{"compound": "Ta₂NiPd₃Au₂ intermetallic", "space_group": "C222, orthorhombic", "method": "PBEsol", "longitudinal speed of sound in a polycrystal [km/s]": 4.635, "transverse speed of sound in a polycrystal [km/s]": 2.237, "elastic Debye temperature [K]": 303.0}
{"compound": "palladium nickel nitride Pd₂Ni₆N", "space_group": "Fm3̄m, cubic", "method": "SevenNet-l3i5 (machine-learned potential)", "longitudinal speed of sound in a polycrystal [km/s]": 5.378, "transverse speed of sound in a polycrystal [km/s]": 2.434, "elastic Debye temperature [K]": 366.5}
{"compound": "Al₂InAsSb₂", "space_group": "Imm2, orthorhombic", "method": "PBEsol", "longitudinal speed of sound in a polycrystal [km/s]": 4.455, "transverse speed of sound in a polycrystal [km/s]": 2.468, "elastic Debye temperature [K]": 267.8}
{"compound": "RhAsTe", "space_group": "P2₁3, cubic", "method": "PET-OMAD-S (machine-learned potential)", "longitudinal speed of sound in a polycrystal [km/s]": 4.931, "transverse speed of sound in a polycrystal [km/s]": 2.759, "elastic Debye temperature [K]": 339.5}
{"compound": "ordered Zn₀.₅Cd₀.₅O₂", "space_group": "P2₁/c, monoclinic", "method": "PBEsol", "longitudinal speed of sound in a polycrystal [km/s]": 5.780, "transverse speed of sound in a polycrystal [km/s]": 2.846, "elastic Debye temperature [K]": 427.9}
{"compound": "indium iron iridium oxide InFe₃Ir₄O₁₄", "space_group": "R3̄m, rhombohedral", "method": "r²SCAN", "remark": "not the ground state; doubtful", "longitudinal speed of sound in a polycrystal [km/s]": 6.041, "transverse speed of sound in a polycrystal [km/s]": 3.083, "elastic Debye temperature [K]": 467.2}
{"compound": "rubidium potassium sodium antimonide RbKNaSb", "space_group": "F4̄3m, cubic", "method": "PET-OMat-S (machine-learned potential)", "longitudinal speed of sound in a polycrystal [km/s]": 2.641, "transverse speed of sound in a polycrystal [km/s]": 1.291, "elastic Debye temperature [K]": 130.9}
{"compound": "CaZnSn intermetallic", "space_group": "F4̄3m, cubic", "method": "PET-MAD-S 1.6 (machine-learned potential)", "longitudinal speed of sound in a polycrystal [km/s]": 4.068, "transverse speed of sound in a polycrystal [km/s]": 2.369, "elastic Debye temperature [K]": 268.9}